First-principles data

## bixbyite Ga2O3, pressure: 10 GPa
PBE0@PBE results
calculated smallest valence-to-conduction band gap at the same k-point: 5.110 eV
experiment: Ga2O3 (β, C2/m) at ambient pressure: smallest direct gap = 4.9 eV (ARPES)